crystal, theory, ideal work of separation (W_sep) [J/m^2], minimum distance across the interface d_min [Å], interface dipole potential [eV]
Mg₂GeO₄ (111) [Fd3̄m] on top of Cu₂O (111) [Pn3̄m], r²SCAN+rVV10, 2.14, 1.78, 0.884